1. La$_{3}$LuAl$_{4}$O$_{12}$ in Im-3m: DFT-PBEsol (remark: doubtful: the cell and its end members may not have kept one structure) enthalpy of mixing ΔH$_{mix}$ from the Pm-3m end members LaAlO$_{3}$ and LuAlO$_{3}$ 4.308 meV per atom
2. LaLu$_{3}$Al$_{4}$O$_{12}$ in Im-3m: MACE-MPA-0 (machine-learned potential) (remark: doubtful: the cell and its end members may not have kept one structure) enthalpy of mixing ΔH$_{mix}$ from the Pm-3m end members LaAlO$_{3}$ and LuAlO$_{3}$ 11.07 meV per atom